DFT results

Compound	Case	Method	Remark	Length of the newly formed Mo–O bond in the product [Å]
hydroxylated wurtzite ZnO(10-10), with 3.0 terminal OH, 3.0 bridging OH and 3.0 H2O per nm²	reaction O-H* + MoO2Cl2 → O-MoO2Cl* + HCl (first ligand exchange), lateral cell size 1.34 nm²	r2SCAN+rVV10	other bonds change too	1.78